Calculated properties

Task: estimate the r2SCAN result for Ta5MnRu6 (Immm).
Answer: average volume per atom 15.4 Å³ per atom